Simulation summary

When AuScTe2 in P21/c is calculated with r2SCAN+SOC, the magnitude of the valence-band spin splitting is 0.00 meV, the α (VB spin splitting) is 0.00 eV Å, the spin-splitting energy ΔE (CB) is 0.00 meV and the CB spin-splitting coefficient α is 0.00 eV Å.